First-principles data

CaPt$_2$GeSi(100) (space group P4/nmm, tetragonal), 10.6 Å thick by r2SCAN meta-GGA -> surface energy γ 0.9 J/m2
ullmannite-type IrBiTe(001), 6.5 Å thick by HSE12 -> VBM depth below vacuum 5.1 eV